{"compound": "Bi₇Te₈Se₂Cl₂", "space_group": "R3̄m, No. 166", "method": "r²SCAN+rVV10", "net magnetic moment μ [μB per atom]": 0.00}
{"compound": "Er₂₀Ru₅RhPt₅₄", "space_group": "I4, No. 79", "method": "DFT (r2SCAN)", "formation energy per atom [eV atom⁻¹]": -1.05}
{"compound": "Bi₃SbTe₆ (0001) surface", "space_group": "R3̄m, No. 166", "method": "r²SCAN+rVV10", "valence band maximum below the vacuum level [eV]": 5.51}
{"compound": "SnWO₄", "space_group": "P2₁3, No. 198", "method": "DFT (PBEsol)", "net magnetic moment μ [μB per atom]": 0.00}
{"compound": "Ba₃ScSb₃", "space_group": "Cmce, No. 64", "method": "r²SCAN+rVV10", "net magnetic moment μ [μB per atom]": 0.00}
{"compound": "LaMn₃(SeO₂F)(SeO₃)₇", "space_group": "P1, No. 1", "method": "hybrid DFT (HSE06)", "average volume per atom [Å^3/atom]": 16.1}
{"compound": "BaRuO₄", "space_group": "I4₁/a, No. 88", "method": "DFT (r2SCAN)", "area-averaged γ of the equilibrium crystal shape (ECS) [J m-2]": 0.46, "proportion of the equilibrium particle surface occupied by the dominant facet type [%]": 39, "flatness of the equilibrium crystal shape": 1.16, "crystal elongation from the Wulff construction": 1, "degree of sphericity of the equilibrium crystal habit": 0.93, "5 nm particle formation energy [eV atom⁻¹]": -1.743}
{"compound": "W₃₅C₃₇", "space_group": "Cm, No. 8", "method": "DFT-LDA", "net magnetic moment μ [μB per atom]": 0.00}
{"compound": "Ba₂₄Zr₂TaMoO₃₂", "space_group": "P4/mmm, No. 123", "method": "DFT (r2SCAN)", "compression modulus [GPa]": 80}
{"compound": "AgCu₃Cl₄", "space_group": "I4̄2m, No. 121", "method": "DFT (r2SCAN)", "theoretical density [g/cc]": 4.38, "E_compound − E_competing phases [meV per atom]": 56, "cohesive energy (E_coh) [eV atom⁻¹]": 3.03}
{"compound": "Ca₇Y₅Os₄O₂₄", "space_group": "P1, No. 1", "method": "r²SCANh", "theoretical density [g/cc]": 6.09}
{"compound": "Nb₅WOs₂ (011̄2) surface", "space_group": "P3₁21, No. 152", "method": "DFT (r2SCAN)", "specific surface energy [J m-2]": 3.10}
{"compound": "Hf₂TiS₆", "space_group": "P3̄m1, No. 164", "method": "r²SCAN+D4", "net magnetic moment μ [μB per atom]": 0.00}
{"compound": "MgCuAl₂ (170) surface", "space_group": "Cmcm, No. 63", "method": "DFT (r2SCAN)", "work function Φ [eV]": 3.82}
{"compound": "Ba₂Ti₅HO₉", "space_group": "P4/mmm, No. 123", "method": "DFT (r2SCAN)", "average volume per atom [Å^3/atom]": 11.6}
{"compound": "Zr21Si6C6N22", "space_group": "R-3m", "method": "DFT (r2SCAN)", "formation energy per atom [eV atom⁻¹]": -1.56}
{"compound": "HfTiFe2", "space_group": "Fm-3m", "method": "DFT (r2SCAN)", "average volume per atom [Å^3/atom]": 14.0}
{"compound": "InGaO3", "space_group": "Pnma", "method": "DFT (r2SCAN)", "theoretical density [g/cc]": 6.27, "E_compound − E_competing phases [meV per atom]": 1, "cohesive energy (E_coh) [eV atom⁻¹]": 4.72}
{"compound": "PdBi₃", "space_group": "Ccce, No. 68", "system": "without spin polarization", "method": "DFT (r2SCAN)", "theoretical density [g/cc]": 11.02, "cohesive energy (E_coh) [eV atom⁻¹]": 2.85, "density of states at the Fermi level [per eV per atom]": 0.446}
{"compound": "Ta₃Co₂Si (111) surface", "space_group": "Fd3̄m, No. 227", "method": "DFT (r2SCAN)", "specific surface energy [J m-2]": 2.96}
{"compound": "RuOs₂Te₆", "space_group": "Pbca, No. 61", "method": "r²SCAN+rVV10", "compression modulus [GPa]": 138}
{"compound": "KNaCuNbOTe₃", "space_group": "P2₁/c, No. 14", "method": "DFT (r2SCAN)", "G-modulus [GPa]": 6, "Young's modulus of elasticity [GPa]": 17}
{"compound": "Mg₂Zr₅O₁₂", "space_group": "P1, No. 1", "system": "point defect V_O", "method": "the study of a defect (r²SCAN, against HSE06's band edges)", "formation energy of V_O at midgap in the O-poor limit [eV]": -1.36}
{"compound": "PbB4O7", "space_group": "Pmn21", "method": "r²SCAN with spin-orbit coupling", "r2SCAN+SOC band gap [eV]": 4.22}